ThDy (Pm-3m) by PBEsol+U (remark: not the ground state; doubtful: the cell isn't fully relaxed) => net magnetization 2.16 μB/atom